DFT results

hexagonal TiB2 (P6/mmm), N interstitial, another low site, N next to 2 B, 1.10 Å from the nearest ideal B site | PBEsol on rescaled r²SCAN geometries (remark: not checked against measurements) | energy relative to r2SCAN's most stable site (N next to 2 B, host B displaced off the lattice sites), without zero-point energy 0.09 eV